First-principles data

Within r2SCAN meta-GGA, hexagonal BeNaAs (No. 194) is found to have a bulk over shear modulus of 1.28, a longitudinal sound speed of 5.56 km/s, a transverse sound speed of 3.44 km/s, a mean sound speed of 3.80 km/s, a Debye temperature of 426 K and a minimum lattice thermal conductivity of 0.98 W/(m K).
Within r2SCAN meta-GGA, tetragonal MoSc<sub>4</sub>Si<sub>3</sub> (No. 140) (remark: metallic, and in good metals electrons carry most of the heat) is found to have a bulk over shear modulus of 2.07, a longitudinal sound speed of 6.73 km/s, a transverse sound speed of 3.65 km/s, a mean sound speed of 4.07 km/s, a Debye temperature of 464 K and a minimum lattice thermal conductivity of 1.1 W/(m K).
tetragonal Al<sub>4</sub>AuY<sub>5</sub> (No. 123) was studied in r2SCAN meta-GGA (remark: metallic, and in good metals electrons carry most of the heat), where its bulk over shear modulus equals 1.98, its longitudinal sound speed equals 4.71 km/s, its transverse sound speed equals 2.59 km/s, its mean sound speed equals 2.89 km/s, its Debye temperature equals 300 K and its minimum lattice thermal conductivity equals 0.67 W/(m K).
monoclinic Ca<sub>2</sub>VP<sub>3</sub>O<sub>11</sub> (No. 14) was studied in r2SCAN+U, where its bulk over shear modulus equals 1.83, its longitudinal sound speed equals 6.72 km/s, its transverse sound speed equals 3.78 km/s, its mean sound speed equals 4.21 km/s, its Debye temperature equals 551 K and its minimum lattice thermal conductivity equals 1.5 W/(m K).
Within r2SCAN meta-GGA, monoclinic HfPtSr<sub>2</sub>O<sub>6</sub> (No. 14) is found to have a bulk over shear modulus of 2.15, a longitudinal sound speed of 5.95 km/s, a transverse sound speed of 3.19 km/s, a mean sound speed of 3.56 km/s, a Debye temperature of 451 K and a minimum lattice thermal conductivity of 1.2 W/(m K).
Within r2SCAN meta-GGA, Sc2HfIr3Ge3 (Amm2) (remark: metallic, and in good metals electrons carry most of the heat) is found to have a bulk over shear modulus of 1.95, a longitudinal sound speed of 5.14 km/s, a transverse sound speed of 2.84 km/s, a mean sound speed of 3.16 km/s, a Debye temperature of 371 K and a minimum lattice thermal conductivity of 0.93 W/(m K).
tetragonal AgPd<sub>3</sub>La<sub>2</sub>Ge<sub>4</sub> (No. 115) was studied in r2SCAN meta-GGA (remark: metallic, and in good metals electrons carry most of the heat), where its bulk over shear modulus equals 2.60, its longitudinal sound speed equals 4.48 km/s, its transverse sound speed equals 2.26 km/s, its mean sound speed equals 2.53 km/s, its Debye temperature equals 278 K and its minimum lattice thermal conductivity equals 0.68 W/(m K).
Within r2SCAN meta-GGA, orthorhombic Ir<sub>5</sub>Ca<sub>2</sub>Si<sub>4</sub> (No. 69) (remark: metallic, and in good metals electrons carry most of the heat) is found to have a bulk over shear modulus of 2.20, a longitudinal sound speed of 4.92 km/s, a transverse sound speed of 2.62 km/s, a mean sound speed of 2.93 km/s, a Debye temperature of 337 K and a minimum lattice thermal conductivity of 0.85 W/(m K).
monoclinic ZrHg<sub>3</sub>Se<sub>2</sub>Br<sub>6</sub> (No. 14) was studied in r2SCAN+rVV10, where its bulk over shear modulus equals 2.32, its longitudinal sound speed equals 2.48 km/s, its transverse sound speed equals 1.30 km/s, its mean sound speed equals 1.45 km/s, its Debye temperature equals 139 K and its minimum lattice thermal conductivity equals 0.29 W/(m K).
monoclinic LaKP<sub>2</sub>S<sub>6</sub> (No. 14) was studied in r2SCAN meta-GGA, where its bulk over shear modulus equals 1.94, its longitudinal sound speed equals 3.82 km/s, its transverse sound speed equals 2.11 km/s, its mean sound speed equals 2.35 km/s, its Debye temperature equals 240 K and its minimum lattice thermal conductivity equals 0.53 W/(m K).
Within r2SCAN meta-GGA, La2ZnTi3O10 (I-4m2) is found to have a bulk over shear modulus of 2.08, a longitudinal sound speed of 6.75 km/s, a transverse sound speed of 3.65 km/s, a mean sound speed of 4.08 km/s, a Debye temperature of 526 K and a minimum lattice thermal conductivity of 1.5 W/(m K).
orthorhombic ZnFe<sub>2</sub>Zr<sub>2</sub> (No. 71) was studied in r2SCAN meta-GGA (remark: metallic, and in good metals electrons carry most of the heat), where its bulk over shear modulus equals 2.51, its longitudinal sound speed equals 4.98 km/s, its transverse sound speed equals 2.54 km/s, its mean sound speed equals 2.85 km/s, its Debye temperature equals 333 K and its minimum lattice thermal conductivity equals 0.86 W/(m K).